Simulation summary

At the PBEsol level, substitutional Li on the Mg site in ilmenite-type magnesium metastannate (1 in 8) shows a total spin magnetic moment of the cell of 0.996 Bohr magnetons and a maximum local spin moment of 0.100 Bohr magnetons. At the PBE level, the (0 1 0) face of AsNbPTa in Imm2, orthorhombic (5.1 Å film) shows an average nearest-neighbor distance of 2.520 Å, a slab thickness d between the centres of the outermost atoms of 3.417 Å and a shortest interatomic distance of 2.463 Å.